DFT results

crystal	symmetry	system	theory	remark	result
Mn2CuGa	P4/mmm	-	r2SCAN	-	density of states within about 0.2 eV of the Fermi energy 0.471 states/eV per atom; Fermi velocity averaged over the Fermi surface 5.470 10⁵ m/s; spin polarisation near the Fermi level -21.53 %; maximum spin magnetic moment on a single atom 3.686 μ_B
ε-Ag3Sn	Pmmn	(100) plane strained biaxially by -1%	r2SCAN	-	density of states within about 0.2 eV of the Fermi energy 0.264 states/eV per atom; energy difference ΔE with respect to the unstrained lattice 1.493 meV/atom; half-trace of the in-plane stress tensor (compression negative) -1.232 GPa
Y4PdPtN4	Cmmm	-	PBEsol	-	density of states within about 0.2 eV of the Fermi energy 0.102 states/eV per atom
TaTiRu2	Pmma	-	PBEsol	-	density of states within about 0.2 eV of the Fermi energy 0.601 states/eV per atom
Ti3RuZn2	P4/mmm	uniaxial [001] strain of +3%	WC	-	density of states within about 0.2 eV of the Fermi energy 0.497 states/eV per atom
MnPtP	P4/nmm	-	r2SCAN+rVV10	-	density of states within about 0.2 eV of the Fermi energy 0.308 states/eV per atom; spin polarisation near the Fermi level 58.16 %; maximum spin magnetic moment on a single atom 4.015 μ_B
CeSF	P4/nmm	-	r2SCAN	-	density of states within about 0.2 eV of the Fermi energy 1.667 states/eV per atom; spin polarisation near the Fermi level 99.67 %; maximum spin magnetic moment on a single atom 0.968 μ_B
Zr2CoSb	P21/m	-	optPBE-vdW	-	density of states within about 0.2 eV of the Fermi energy 0.816 states/eV per atom
SbAl4N2As3	I-4m2	-	MS-PBEl	doubtful	density of states within about 0.2 eV of the Fermi energy 0.317 states/eV per atom
Ca2LaPt2PdPb3	Amm2	-	optPBE-vdW	-	density of states within about 0.2 eV of the Fermi energy 0.624 states/eV per atom
V2NbGa2	P4/mbm	uniaxial [110] strain of -2.4%	rev-vdW-DF2	-	density of states within about 0.2 eV of the Fermi energy 0.520 states/eV per atom
MnCo4Pd	P3m1	-	r2SCAN	-	density of states within about 0.2 eV of the Fermi energy 0.569 states/eV per atom; spin polarisation near the Fermi level -52.18 %; maximum spin magnetic moment on a single atom 3.717 μ_B
Zr3Ru2Cu	Cmmm	with the lattice vectors of Zr3Fe2Cu	PBEsol	-	density of states within about 0.2 eV of the Fermi energy 0.616 states/eV per atom
CSe2	P63/mmc	-	r2SCAN	-	density of states within about 0.2 eV of the Fermi energy 0.594 states/eV per atom
IrO2	P42/mnm	+3.38% [100]/[001] shear strain	r2SCAN+SOC	-	density of states within about 0.2 eV of the Fermi energy 0.457 states/eV per atom; energy difference ΔE with respect to the unstrained lattice 4.384 meV/atom; stress in shear 3.901 GPa
Co2Ag3Al2	C2/m	-2.4% biaxial strain parallel to (001), zero out-of-plane strain	PBEsol	-	density of states within about 0.2 eV of the Fermi energy 0.607 states/eV per atom; energy difference ΔE with respect to the unstrained lattice 17.46 meV/atom; half-trace of the in-plane stress tensor (compression negative) -8.841 GPa
NiIr2Cu3	Pmmm	-	LDA (VWN)	-	density of states within about 0.2 eV of the Fermi energy 0.973 states/eV per atom
HfCo2NiSi5	P3m1	-	LDA	-	density of states within about 0.2 eV of the Fermi energy 0.397 states/eV per atom
ZrTiSn2Se2	P4mm	-	WC	-	density of states within about 0.2 eV of the Fermi energy 0.419 states/eV per atom
Lu3InC	Pm-3m	+1.6% biaxial strain parallel to (110), zero out-of-plane strain	r2SCAN	-	density of states within about 0.2 eV of the Fermi energy 0.098 states/eV per atom; half-trace of the in-plane stress tensor (compression negative) 3.648 GPa
Os5Ir	Amm2	-	TM	-	density of states within about 0.2 eV of the Fermi energy 0.577 states/eV per atom
NiGe2	Fm-3m	-	PBEsol	-	density of states within about 0.2 eV of the Fermi energy 0.365 states/eV per atom; Fermi velocity averaged over the Fermi surface 7.940 10⁵ m/s; arithmetic mean of the Voigt and Reuss shear moduli 35.55 GPa; Hill Young's modulus EH 97.49 GPa; stiffness matrix element C11 170.9 GPa; stiffness matrix element C12 103.6 GPa
Sr2PtAl	R3m	-	mBEEF	-	density of states within about 0.2 eV of the Fermi energy 0.786 states/eV per atom; Fermi velocity averaged over the Fermi surface 4.403 10⁵ m/s
Ti3Si	Pm-3n	-	PBEsol+SOC	-	density of states within about 0.2 eV of the Fermi energy 1.472 states/eV per atom
ZrCo5	F-43m	uniaxial [111] strain of -2.4%	LDA	-	density of states within about 0.2 eV of the Fermi energy 1.419 states/eV per atom; spin polarisation near the Fermi level -63.88 %; maximum spin magnetic moment on a single atom 1.625 μ_B; MCA energy (positive for easy-axis anisotropy) -0.029 meV/atom; magnetocrystalline anisotropy energy density (positive for an easy axis) -0.399 MJ/m³; orbital moment m_orb of the most strongly magnetic element 0.071 μ_B
VNb	Pmm2	-	LDA	-	density of states within about 0.2 eV of the Fermi energy 1.612 states/eV per atom
Au	-	-	PBEsol	-	density of states within about 0.2 eV of the Fermi energy 0.285 states/eV per atom; Fermi velocity averaged over the Fermi surface 13.38 10⁵ m/s
Fe2PtPdNi4	Pmm2	-	optB88-vdW+SOC	-	density of states within about 0.2 eV of the Fermi energy 0.895 states/eV per atom; maximum spin magnetic moment on a single atom 2.966 μ_B; maximum magnitude of the site-projected orbital moment 0.084 μ_B
Ce3Ni2B2N3	I4/mmm	(001) plane strained biaxially by +1%	HISS	-	density of states within about 0.2 eV of the Fermi energy 0.481 states/eV per atom
Pd5Au2Cu	I4/mmm	uniaxial [100] strain of +2.25%	vdW-DF3-opt1	-	density of states within about 0.2 eV of the Fermi energy 1.064 states/eV per atom
beta-Nb2C	-	-	OFR2	-	density of states within about 0.2 eV of the Fermi energy 0.431 states/eV per atom
Mn2Al	I4/mmm	+1% biaxial strain parallel to (110), zero out-of-plane strain	WC	-	density of states within about 0.2 eV of the Fermi energy 0.974 states/eV per atom; Fermi velocity averaged over the Fermi surface 2.059 10⁵ m/s